Calculated properties

| crystal | space group | case | method | result |
|---|---|---|---|---|
| pseudocubic P4Si3(100) surface | P-43m, #215 | terminated by a half-occupied layer of Si over 2 P | r2SCAN | outer atoms move out from slab middle (Si) -0.21 Å |
| hexagonal IrSnTm(10-10) surface | P-62m, #189 | terminated by Tm over Ir | r2SCAN | outer atoms move out from slab middle (Tm) -0.20 Å |
| tetragonal GaIn4Zn(101) surface | I422, #97 | terminated by a half-occupied layer of Ga over In | r2SCAN | outer atoms move out from slab middle (Ga) -0.42 Å |
| orthorhombic Al4AuCa2Pd(100) surface | Amm2, #38 | terminated by a half-occupied layer of CaAu over Al | r2SCAN | outer atoms move out from slab middle (Ca) -0.06 Å; outer atoms move out from slab middle (Au) -0.53 Å |
| orthorhombic AgBaLaSSe2(011) surface | Cmcm, #63 | terminated by Ag over Se | r²SCAN+rVV10 | outer atoms move out from slab middle (Ag) -0.23 Å |
| double perovskite Ca2INaO6(001) surface | - | terminated by Ca over O | r2SCAN | outer atoms move out from slab middle (Ca) -0.35 Å |
| pyrite-type osmium disulfide(111) surface | - | terminated by 3 S over S | r2SCAN | outer atoms move out from slab middle (S) -0.21 Å |
| orthorhombic As4Ca3Ga2(110) surface | Pnnm, #58 | terminated by As over Ga, Ca and As | r2SCAN | outer atoms move out from slab middle (As) -0.07 Å |
| apatite-type Ba2FLa3O12Si3(11-21) surface | - | terminated by F (out of LaOF) over a half-occupied layer of Ba2La4, O, O, 2 O, O, LaO (out of LaOF) and SiO2 | r2SCAN | outer atoms move out from slab middle (F) -0.14 Å |
| Re3S4Br | P21/c | (011) surface, ending in Br over S | r2SCAN | outer atoms move out from slab middle (Br) -0.05 Å |
| Mg5Rh | C2/m | (001) surface, ending in half a plane of Mg over Mg and Mg | r2SCAN | outer atoms move out from slab middle (Mg) 0.07 Å |
| rhombohedral AsSe3Si(0001) surface | R-3, #148 | terminated by 3 Se over Si | r²SCAN+rVV10 | outer atoms move out from slab middle (Se) 0.12 Å |